Calculated properties

Within rev-vdW-DF2, F6 N1 O2 Sb1 (Cmmm) is found to have a net spin moment of 0.00 Bohr magnetons per atom.

Bi4 Sn1 Te7 (P-3m1) was studied in optB86b-vdW, where its volume equals 34.2 Å^3/atom.

Cs4 Re6 S13 (C2/c) (gap: own, wavelength: 2000, pitch: 900, height: 1000) was studied in Meep, on r²SCAN+rVV10, where its metalens zone efficiency at 2000 nm equals 78.7 %.

Ba1 Pd2 S4 (P21/m) was studied in r²SCANh, where its net spin moment equals 0.00 Bohr magnetons per atom.